Task: estimate the r2SCAN result for S on O's site in monoclinic ZrO2 in P21/c (on the 4e site with 3 Zr + 1 O neighbours at a mean 2.21 Å).
Answer: off-center distance of the S dopant, charge state +4 1.97 Å